HSE06 hybrid DFT predicts that Ga2AlAsSb2 (space group P3m1) has a cell volume per atom of 27.1 A^3/atom.
DFT-LDA gives Al3AsSb2 (space group Imm2) a cell volume per atom of 26.2 A^3/atom.
r2SCAN+rVV10 predicts that Mg3VO4 (space group P2/c) has a cell volume per atom of 9.4 A^3/atom.
HSE06 hybrid DFT predicts that HfMoP (space group P-62m) has a cell volume per atom of 15.5 A^3/atom.
mBEEF predicts that Ti2CSi MAX phase (+1% equibiaxial strain in (0001)) has a cell volume per atom of 12.9 A^3/atom.
PET-OMAD-S (machine-learned potential) predicts that MgZnSi2Sb4 (space group I-4) has a cell volume per atom of 28.5 A^3/atom.
BEEF-vdW gives RuRhGa2 (space group P4/mmm) a cell volume per atom of 14.0 A^3/atom.
r2SCAN meta-GGA gives In5Al2AsSb6 (space group R3m) a cell volume per atom of 32.5 A^3/atom.
r2SCANh gives Pb4SSe2Te (space group R3m) (+1.5% biaxial strain in the (11-20) plane) a cell volume per atom of 30.5 A^3/atom.
DFT (PBEsol) predicts that CoTe5 (space group P2/m) (pressure: 3 GPa) has a cell volume per atom of 25.9 A^3/atom.
r2SCAN meta-GGA gives TaW2N3 (space group R32) a cell volume per atom of 10.4 A^3/atom.
DFT (PBEsol) predicts that Mn6GaSn2Si3 (space group Cmmm) (pressure: 4 GPa) has a cell volume per atom of 12.4 A^3/atom.